DFT results

tetragonal Rh3As2 (P-4m2, no. 115) by DFT-PBEsol → volume 15.2 Å³ per atom
rhombohedral AlTe (R3m, no. 160), at p = 3 GPa by PBEsol on HSE06 bands + spin-orbit coupling → electron mobility at 300 K (mean over directions) 268.8 cm²/(V s), electron mobility at 300 K (in the basal plane) 259.6 cm²/(V s), electron mobility at 300 K (along c) 287.1 cm²/(V s), hole mobility at 300 K (mean over directions) 407.7 cm²/(V s), hole mobility at 300 K (in the basal plane) 207.1 cm²/(V s), hole mobility at 300 K (along c) 809.0 cm²/(V s)
GaIn2AlN4 (I-4) by DFT-r2SCAN → density 6.083 g/cm³, mean distance to the nearest neighbour 1.971 Å, lattice constant a 4.743 Å, lattice constant c 9.278 Å, mean distance from the Ga site to its 4 nearest neighbours 1.963 Å
monoclinic SnCu2MgSSe3 (Cm, no. 8) by DFT-r2SCAN → lowest optical phonon at the zone centre (negative if imaginary) 60.49 cm⁻¹
orthorhombic Mo4TaN5 (Amm2, no. 38) by DFT-PBEsol → energy of formation -0.67 eV per atom
tetragonal Al3InP4 (P-4m2, no. 115), at p = 0.5 GPa by SCAN+rVV10 → volume 21.4 Å³ per atom
rhombohedral TaAgCl6 (R-3, no. 148), at p = 1.5 GPa by PBEsol+SOC → calculated smallest direct gap 1.858 eV
ThSi2-type YSi2 (I41/amd, no. 141), uniaxial strain ε = -1.5% along [100] by PET-OMat-S (machine-learned potential) → lowest optical phonon at the zone centre (negative if imaginary) 91.12 cm⁻¹
Cu5Ag (P-6m2) by vdW-DF → volume 14.0 Å³ per atom
YCoSi (P4/nmm) by WC → calculated band gap 0.00 eV
HfTi3Cu2 (P4mm) by DFT-r2SCAN → lattice constant a 3.005 Å, lattice constant c 10.64 Å, density 7.760 g/cm³, mean distance to the nearest neighbour 2.704 Å
Cu2ZnAl2Se5 (Cm) by DFT-r2SCAN (remark: without LO-TO splitting) → top optical phonon 390 cm⁻¹
white tin (Sn), under biaxial strain of +2.4% in the (100) plane by DFT-r2SCAN → electron-phonon coupling constant λ 1.115, electrons' mean free path at 300 K 6.683 nm [measured: unstrained Sn (I41/amd): electron–phonon coupling constant 0.6 (by McMillan's formula)]
rhombohedral Ga2InBN4 (R3m, no. 160) by GFN1-xTB (tight binding) → lowest optical phonon at the zone centre (negative if imaginary) 58.04 cm⁻¹
tetragonal Y2N (I41/amd, no. 141) by DFT-r2SCAN → density of states within about 0.2 eV of the Fermi level 0.938 states/eV per atom
monoclinic K3Cs5S2Se2 (Cm, no. 8), uniaxial strain ε = +1.2% along [100] by DFT-r2SCAN → energy relative to the unstrained cell 0.227 meV/atom, uniaxial stress, positive in tension 0.138 GPa
monoclinic Pt5Pd3B4 (Cm, no. 8) by DFT-r2SCAN → density 14.29 g/cm³, mean distance to the nearest neighbour 2.127 Å, lattice constant a 8.877 Å, lattice constant b 6.450 Å, lattice constant c 6.927 Å, β of the conventional cell 128.4 °
orthorhombic Au3CuV2Nb4 (Amm2, no. 38) by DFT-r2SCAN → density 11.51 g/cm³, mean distance to the nearest neighbour 2.740 Å, lattice constant a 4.641 Å, lattice constant b 4.643 Å, lattice constant c 15.11 Å, mean distance from Au to its 14 nearest neighbours 2.968 Å
InGaPSb (Pmm2) by GW (G0W0@r²SCAN) → calculated smallest direct gap 0.579 eV
trigonal AlSiCN (P3m1, no. 156), uniaxial strain ε = -1.6% along [11-20] by HSE06+BSE → refractive index at 589 nm with excitons 2.497
cubic BiNaRbKF6 (F-43m, no. 216) by DFT-HSE06 → density 4.240 g/cm³, mean distance to the nearest neighbour 2.437 Å, lattice constant a 9.033 Å, mean distance from the Bi site to its 6 nearest neighbours 2.244 Å
tetragonal InV2 (I4/mmm, no. 139) by DFT (LDA) → lowest optical phonon at the zone centre (negative if imaginary) 165.5 cm⁻¹
SnPb3Ge8 (Cm) by MACE-MPA-0 (machine-learned potential) → volume 28.3 Å³ per atom
tetragonal Ir2Ta2La (I4/mmm, no. 139) by PET-MAD-S 1.6 (machine-learned potential) → bulk modulus 98 GPa